1. Zn₄B₆O₁₂S in No. 217: DFT (r2SCAN) specific heat at 300 K 0.601 J/(g K)
2. high-pressure delta-vanadium pentoxide: DFT (r2SCAN) specific heat at 300 K 0.686 J/(g K)
3. ordered GaAs₀.₂₅P₀.₇₅ in No. 215: DFT (r2SCAN) specific heat at 300 K 0.398 J/(g K)
4. La₃NiInS₇ in No. 173: DFT (r2SCAN) specific heat at 300 K 0.345 J/(g K)